Calculated properties

[r2SCAN on HSE06 geometries] wurtzite aluminium nitride, yttrium on the aluminum site complexed with boron on the aluminum site, charge +1, spin 1/2, about Cs symmetry, nucleus: Al with 4 N at 1.87 to 1.94 Å, 1.94 Å from the atom with the most spin (remark: the isotropic part lacks core polarization): a_iso(²⁷Al) = -23.4 MHz, b(²⁷Al) = (A∥ − A_iso)/2 = 0.75 MHz
[PBEsol on HSE06 geometries] α-aluminum(III) oxide in R-3c, interstitial platinum, charge +1, spin 1/2, about C1 symmetry, nucleus: Al with 4 O at 1.75 to 1.95 Å and 1 Pt at 2.19 Å, 2.19 Å from the atom with the most spin (remark: the isotropic part lacks core polarization): a_iso(²⁷Al) = -24.0 MHz, b(²⁷Al) = (A∥ − A_iso)/2 = -0.13 MHz
[PBEsol on HSE06 geometries] ZrSiO4 in I41/amd, Al on Si's site next to N on O's site, charge +3, spin 1/2, about C1 symmetry, nucleus: Al with 4 O at 1.70 to 1.81 Å, part of the defect, 2.94 Å from the atom with the most spin (remark: the isotropic part lacks core polarization): a_iso(²⁷Al) = -0.41 MHz, b(²⁷Al) = (A∥ − A_iso)/2 = 0.66 MHz
[DD-PBE0 on HSE06 geometries] α-quartz germanium(IV) oxide, interstitial hydrogen complexed with aluminum on the germanium site, charge +1, spin 1/2, about C1 symmetry, nucleus: Al with 4 O at 1.69 to 1.82 Å, part of the defect, 1.82 Å from the atom with the most spin (remark: HSE06, which gave the structure, may spread the hole too far; the isotropic part lacks core polarization): a_iso(²⁷Al) = -28.3 MHz, b(²⁷Al) = (A∥ − A_iso)/2 = 1.23 MHz